Computed values

| compound | space group | functional | remark | result |
|---|---|---|---|---|
| monoclinic TeSe<sub>3</sub>O<sub>9</sub> | #9 | r2SCAN shifted to the HSE06 gap | - | refractive index at long wavelengths 1.99; electronic permittivity 3.97; refractive index at 589 nm 2.06; birefringence at long wavelengths 0.072; birefringence at 589 nm 0.081; Abbe number 20 |
| orthorhombic Zn<sub>2</sub>Ho | #74 | r2SCAN | metallic, and in good metals electrons carry most of the heat | electronic thermal conductivity by Wiedemann Franz at 300 K 24 W/(m K); bulk over shear modulus 1.62; longitudinal sound speed 4.04 km/s; transverse sound speed 2.35 km/s; mean sound speed 2.61 km/s; Debye temperature 289 K; minimum lattice thermal conductivity 0.68 W/(m K) |